Calculated properties

1. orthorhombic antiperovskite Ba₃OSi: r²SCAN+rVV10 volume 30.4 Å³/atom
2. CsHg4Ga5Se12 (P1): HSE06 calculated E_g^dir 1.76 eV, calculated band gap with SOC 1.68 eV
3. ZrSeS2 (P21/m): optB86b-vdW density 4.39 g/cm3, signed distance to the hull of all other phases (positive above) 59 meV per atom
4. (1 1 0) Mo₂O₃ surface (P4/mbm, #127): r2SCAN surface energy σ 0.50 J/m²
5. Na₂PdSe₂ (Cmc2₁, #36): r²SCANh calculated bandgap energy 1.51 eV
6. Ti8W2Ir (C2/m): PBEsol K_0 162 GPa
7. (0 1 0) AgSbTe surface (Pnma, #62): r2SCAN work function φ 4.97 eV
8. Cu₃KS₂ (C2/m, #12): r2SCAN heat of formation -0.57 eV/atom
9. BIr₆Sc₂ (Fm-3m, #225): r2SCAN shear elastic modulus 143 GPa, modulus of elasticity 363 GPa
10. K2CeMnO4 (P2/c): r²SCAN+U heat of formation -2.49 eV/atom
11. (0 1 1) Al₇CoF₄₈Sc₈ surface (R-3, #148): r2SCAN surface energy σ 0.78 J/m²
12. AgAlMg₂ (Fm-3m, #225): r2SCAN magnetization M 0.00 μ_B/atom
13. AgAsIn₂S₂ (I-4m2, #119), Br interstitial (Brᵢ): r²SCAN+rVV10, against HSE06's band edges E_C − E_D 0.15 eV, acceptor level position above E_v 0.65 eV, deepest defect energy level (above the VBM or below the CBM, whichever is closer) 0.15 eV
14. Al₈CaFe₄ (I4/mmm, #139): r2SCAN volume 14.8 Å³/atom
15. (10-14) LiNbO3-type O₃PbZn surface (R3c, #161): r²SCAN+rVV10 (remark: may be polar) surface energy σ 1.42 J/m²
16. half-Heusler BiGdNi: PBEsol magnetization M 0.00 μ_B/atom
17. (1 1 1) Ni₄PdZr surface (F-43m, #216): r2SCAN surface energy σ 2.28 J/m²
18. CsS₃Sn (P-1, #2): r²SCAN+rVV10 shear elastic modulus 9 GPa, modulus of elasticity 23 GPa
19. Ca6Ag2Hg (Immm), (100) surface: r2SCAN work function φ 2.78 eV
20. beta-C₂O₄Zn: HSE06 (remark: relaxed again to a volume 8% larger than its try's) highest Γ-point phonon frequency without LO–TO splitting (HSE06) 1687 cm-1
21. AsNSr₃ (Pm-3m, #221): r2SCAN volume 26.3 Å³/atom
22. (2 0 1) AgHf₂ surface (I4/mcm, #140): r²SCAN+rVV10 work function φ 3.88 eV
23. Ba₈Mn₈O₂₁ (Pm, #6): r²SCAN+U K_0 105 GPa
24. (1 1 1) O₉Te₂V₂ surface (Fdd2, #43): r²SCAN+rVV10 surface energy σ 0.73 J/m²
25. ScTe₂ (Immm, #71): r²SCAN+rVV10 density 6.15 g/cm3, signed distance to the hull of all other phases (positive above) 56 meV per atom, cohesive energy E_c 4.22 eV/atom, total density of states (TDOS) at E_F 0.28 per eV per atom
26. AgSScSe (R3m, #160): r²SCAN+rVV10 density 4.97 g/cm3, signed distance to the hull of all other phases (positive above) 29 meV per atom, cohesive energy E_c 4.64 eV/atom
27. LaTlZn (P6₃/mmc, #194): r2SCAN volume 26.2 Å³/atom
28. (1 0 0) AlSe₃Y surface (P2₁/c, #14): r2SCAN surface energy σ 0.19 J/m²
29. Au7Hg (Fm-3m): r²SCAN+rVV10 heat of formation 0.01 eV/atom
30. La₃O₇Sb (Cmcm, #63): DD-r²SCANH with spin-orbit coupling calculated bandgap energy 5.76 eV
31. YMoC2 (Pnma): r2SCAN heat of formation -0.36 eV/atom
32. Bi₂GeTe₄ (R-3m, #166): HSE06 calculated E_g^dir 0.83 eV, calculated band gap with SOC 0.07 eV; vs lab value: band gap 0.23 eV, band gap 0.18 eV